Simulation summary

Within harmonic transition-state theory on r2SCAN+rVV10//rev-vdW-DF2, MoCl₄(ads) → MoCl₃(ads) + Cl(ads) on Mo(321) at a CH₃ precoverage of 7.2 nm⁻² (slab cell with a surface area of 1.11 nm²) (remark: the same calculation in rev-vdW-DF2 missed its lab check on clean surfaces' barriers; the layer rearranges into a higher form than its reference, and a lower one may exist; an adsorbed state may be short-lived; the saddle has no imaginary mode on a rigid slab; the search may have missed a lower arrangement of the layer; may be too fast, as any rise to the separated fragments isn't counted) is found to have a 200 °C forward rate constant, log10(k/s⁻¹) of 9.8, a 300 °C forward rate constant, log10(k/s⁻¹) of 10.3 and a 400 °C forward rate constant, log10(k/s⁻¹) of 10.7. Within harmonic transition-state theory on optB88-vdW//rev-vdW-DF2, loss of one H from SiH₂OC(CH₃)(CHC(CH₃)(O))* to form SiHOC(CH₃)(CHC(CH₃)(O))* and H* on rhodium (100) (remark: the same calculation in rev-vdW-DF2 missed its lab check on barriers) is found to have a 200 °C forward rate constant, log10(k/s⁻¹) of 10.1, a 300 °C forward rate constant, log10(k/s⁻¹) of 10.7, a 400 °C forward rate constant, log10(k/s⁻¹) of 11.1 and a 300 °C reverse rate constant per site at unit coverages, log10(k/s⁻¹) of 2.6. Within harmonic transition-state theory on r2SCAN+rVV10//rev-vdW-DF2, the reaction CO2* → CO* + O* on Ir(211) precovered with 9.1 O per nm² (1.09 nm² cell) (remark: the same calculation in rev-vdW-DF2 missed its lab check on clean surfaces' barriers; the layer has a lower arrangement that the search missed; the layer rearranges into a higher form than its reference, and a lower one may exist; the search may have missed a lower arrangement of the layer) is found to have a 200 °C forward rate constant, log10(k/s⁻¹) of 0.3, a 300 °C forward rate constant, log10(k/s⁻¹) of 2.0, a 400 °C forward rate constant, log10(k/s⁻¹) of 3.2 and a log10 of the probability of reaction per impinging gas molecule at 300 °C, provided the layer does not block it of -8.6.